{"compound": "the reaction SiHF2* → SiHF* + F* on Mo(321)", "method": "RPBE//rev-vdW-DF2", "reaction barrier measured from the adsorbed reactant [eV]": 0.28}
{"compound": "*CH2OH → *CHOH + *H over Ru(10-15)", "method": "optB88-vdW//rev-vdW-DF2", "remark": "the same calculation in rev-vdW-DF2 missed its lab check", "reaction barrier measured from the adsorbed reactant [eV]": 0.52}
{"compound": "reaction Ir(acac)(CO)2* → Ir(CH3C(O)CC(CH3)O)(CO)2* + H* on Ir(111) precovered with 7.4 Si per nm²", "system": "1.61 nm² cell, acac: acetylacetonate", "method": "RPBE//rev-vdW-DF2", "reaction barrier measured from the adsorbed reactant [eV]": 1.37, "transition-state energy referenced to the vapor-phase reactant [eV]": 0.96, "TS energy shift, covered minus clean surface, gas-referenced [eV]": 0.39}
{"compound": "decomposition of surface-bound N2H4 to 2 surface-bound NH2 fragments on the Rh(111) facet", "method": "rev-vdW-DF2", "remark": "this method missed its lab check", "reaction barrier measured from the adsorbed reactant [eV]": 0.39, "transition-state energy referenced to the vapor-phase reactant [eV]": -1.17}
{"compound": "the reaction AlH(Cp)* → AlH* + (Cp)* on Al/Co-terminated CoAl(110)", "method": "optB88-vdW//rev-vdW-DF2", "remark": "the same calculation in rev-vdW-DF2 missed its lab check", "reaction barrier measured from the adsorbed reactant [eV]": 0.63}
{"compound": "the reaction AlHF2* → AlF2* + H* on Al-terminated Al3Ta(110)", "method": "rev-vdW-DF2", "remark": "this method missed its lab check; the top lies below the separated reactants or products", "reaction barrier measured from the adsorbed reactant [eV]": 0.59, "transition-state energy referenced to the vapor-phase reactant [eV]": -1.50}
{"compound": "loss of one Cl atom from adsorbed AlHCl2 to the Al/Sc-terminated Al3Sc(111) surface, leaving AlHCl* and Cl*", "method": "RPBE//rev-vdW-DF2", "reaction barrier measured from the adsorbed reactant [eV]": 0.10, "transition-state energy referenced to the vapor-phase reactant [eV]": -0.93}
{"compound": "CoH* → Co* + H* on Si-terminated CoSi2(111)", "method": "r²SCAN+rVV10//rev-vdW-DF2", "remark": "the same calculation in rev-vdW-DF2 missed its lab check", "reaction barrier measured from the adsorbed reactant [eV]": 0.00}
{"compound": "dissociation of adsorbed MoO(OH)Br2 into adsorbed MoO2Br2 and H on Mo/N-terminated β-Mo2N(001)", "method": "optB88-vdW//rev-vdW-DF2", "remark": "the same calculation in rev-vdW-DF2 missed its lab check", "reaction barrier measured from the adsorbed reactant [eV]": 0.95}
{"compound": "surface reaction NH2* → NH* + H* on the Si-terminated IrSi(011) surface (axes b < a < c)", "method": "RPBE//rev-vdW-DF2", "reaction barrier measured from the adsorbed reactant [eV]": 1.81}
{"compound": "the reaction SiF2I2* → SiFI2* + F* on Ni/Si-terminated NiSi(111)", "method": "r²SCAN+rVV10//rev-vdW-DF2", "remark": "the same calculation in rev-vdW-DF2 missed its lab check; only an estimate, as no saddle converged", "reaction barrier measured from the adsorbed reactant [eV]": 1.10, "transition-state energy referenced to the vapor-phase reactant [eV]": 0.48}